NaLiCu2Se2 (space group P4mm), -1.5% uniaxial strain along [001] by GGA-PBEsol → E_strain 0.310 meV/atom, uniaxial tensile stress (negative in compression) -0.334 GPa
boron nitride (BN) (space group Fmm2), +0.75% biaxial strain in the (010) plane by rev-vdW-DF2 → E_strain 3.189 meV/atom, half-trace of the in-plane stress tensor (compression negative) 7.792 GPa
NaMg14Nb (space group P-6m2), +1.5% biaxial strain in the (11-20) plane by PET-OMAD-S (machine-learned potential) → E_strain 2.285 meV/atom, half-trace of the in-plane stress tensor (compression negative) 1.097 GPa
CoPtNi2Si4 (space group Pm), +2% uniaxial strain along [001] by SevenNet-l3i5 (machine-learned potential) → E_strain 1.365 meV/atom, uniaxial tensile stress (negative in compression) 1.730 GPa
PtNiSi2 (space group Pmn21), -2.4% biaxial strain in the (001) plane by LDA (remark: doubtful) → E_strain 15.21 meV/atom
WTiO4 (space group Cmmm), +4.5% uniaxial strain along [100] by PET-OMAD-S (machine-learned potential) → E_strain 32.00 meV/atom, uniaxial tensile stress (negative in compression) 20.93 GPa
ScAlN2 (space group P3m1), +1.5% uniaxial strain along [0001], other dimensions held by r²SCAN → E_strain 1.816 meV/atom, uniaxial tensile stress (negative in compression) 3.164 GPa
In6WO12 (space group R-3), +1.5% biaxial strain in the (0001) plane, other dimensions held by GGA-PBEsol → E_strain 5.159 meV/atom, half-trace of the in-plane stress tensor (compression negative) 4.991 GPa
MnBi2Te4 (space group R-3m), +4.5% uniaxial strain along [11-20] by PET-OMat-S+D3(BJ) (machine-learned potential) (remark: not the ground state) → E_strain 7.834 meV/atom, uniaxial tensile stress (negative in compression) 1.830 GPa
WMo3Te8 (space group Pmm2), +1% uniaxial strain along [001] by rev-vdW-DF2 → E_strain 0.876 meV/atom, uniaxial tensile stress (negative in compression) 1.153 GPa
Cd2Sb2Te5 (space group P-3m1), +0.75% uniaxial strain along [11-20] by PET-OMat-S+D3(BJ) (machine-learned potential) → E_strain 0.246 meV/atom, uniaxial tensile stress (negative in compression) 0.360 GPa
β-antimony(III,V) oxide, +3% uniaxial strain along [100], other dimensions held by PET-OMAD-S+D3(BJ) (machine-learned potential) → E_strain 8.279 meV/atom, uniaxial tensile stress (negative in compression) 6.891 GPa
K2TaNbO6 (space group Fm-3m), -2.4% biaxial strain in the (001) plane by PET-OMat-S (machine-learned potential) → E_strain 22.27 meV/atom, half-trace of the in-plane stress tensor (compression negative) -11.95 GPa
titanium orthosilicate (TiSiO4) (space group C2), +3% uniaxial strain along [001] by revPBE → E_strain 3.149 meV/atom, uniaxial tensile stress (negative in compression) 0.923 GPa
NaCl-type sodium bromide, +1.5% biaxial strain in the (111) plane by r2SCAN+D3(BJ) → E_strain 1.425 meV/atom, half-trace of the in-plane stress tensor (compression negative) 0.591 GPa
In4GaAlN6 (space group Cm), +2% uniaxial strain along [001], other dimensions held by revPBE → E_strain 3.909 meV/atom, uniaxial tensile stress (negative in compression) 4.200 GPa